First-principles data

r²SCAN+rVV10 run on bare (10-10) face of hexagonal wurtzite ZnO, top Zn atom (originally bonded to 3 O) carrying 1 acac (the surface has 1 H on its O atoms), periodic surface cell, 1.34 nm² in area finished: Bader charge of the Zn atom = 1.31 e, combined Bader charge of the ligands = -0.71 e, outward displacement of the Zn atom = 0.34 angstrom, shortest bond length between the Zn atom and the surface = 1.89 angstrom, remaining back-bond count of the Zn atom to the surface = 3